Formula & Symmetry & Case & Functional & Result \\
\hline
Li$_2$FeF$_4$ & C2/m, #12 & - & r²SCAN+U & ρ 3.24 g cm⁻³; energy above the lowest-energy combination of other phases 106 meV/atom \\
MnCo$_2$Ir & P4/mmm, #123 & - & r2SCAN meta-GGA & ρ 11.90 g cm⁻³; energy above the lowest-energy combination of other phases 73 meV/atom; energy of cohesion 5.11 eV atom⁻¹; density of states at the Fermi energy 0.44 per eV per atom \\
Zn$_3$MoO$_6$ & Pa-3, #205 & - & r2SCAN meta-GGA & ρ 5.34 g cm⁻³; energy above the lowest-energy combination of other phases 74 meV/atom; energy of cohesion 4.48 eV atom⁻¹ \\
CaCu$_3$Al$_2$Os$_2$O$_{12}$ & Pn-3, #201 & no spin & r²SCAN+U & ρ 7.36 g cm⁻³; density of states at the Fermi energy 0.626 per eV per atom \\